Simulation summary

příbramite (CuSbSe2) | MPB, on r2SCAN with the gap of HSE06 (remark: the shortest wavelength that was tried) | shortest wavelength with anomalous dispersion in a waveguide 1105 nm
chalcopyrite CuGaS2 in I-42d | r2SCAN+rVV10 | phonon thermal conductivity κph in the direction where it is highest, from the Boltzmann equation with r2SCAN at room temperature 13.53 W/mK | gain in phonon thermal conductivity at room temperature on removing isotope scattering (r2SCAN with a dispersion correction) 0.76 %
SrSn3Se4(11-1) surface in Pm, monoclinic | r2SCAN+rVV10 | γ_surf 0.44 J m⁻²
Sr3Sc4O9 in R3, rhombohedral | r²SCAN | magnetic moment 0.00 Bohr magnetons per atom
La2CoGaO6 in R-3, rhombohedral | HSE | theoretical minimum vertical gap between the valence and conduction bands 3.68 eV | theoretical E_gap with SO coupling 3.68 eV
Fe5Pt3 in Cmmm | r²SCAN | largest local moment 3.22 μB | μ0M 1.77 T | abs(P(EF)) 54 % | ferromagnetic stabilization energy relative to the lowest competing magnetic order 91 meV per magnetic atom
SiTeS in P-1, triclinic | r2SCAN, without spin-orbit coupling, averaged at 300 K, over all directions | average hole effective mass 1.91 m₀
MgB6 in Pm-3m, cubic | Meep, on r2SCAN with the gap of HSE06 | wire-grid polarisation extinction ratio for 365 nm light 5.7 dB | wire-grid transmission for the passed polarisation at 365 nm 87 %
Lu3CdC2 in P63/mmc | r²SCAN | crystal density 9.45 g/cm3 | decomposition energy (negative if stable) 28 meV per atom | cohesion energy 5.30 eV atom⁻¹ | density of states at the Fermi energy 0.40 per eV per atom
TeO2 in P212121, orthorhombic, wavelength: 532 | HSE06 with independent particles, at 532 nm | refractive index n at 532 nm from the HSE06 band structure (below the direct band gap) 2.19 | birefringence Δn at 532 nm from the HSE06 band structure (for a photon energy below the direct gap) 0.088
AgCd2AlS4(11-1) surface in Cm, monoclinic | r²SCAN | γ_surf 0.37 J m⁻²
ZnBe2Te3 in Cc, monoclinic | HSE | magnetic moment 0.00 Bohr magnetons per atom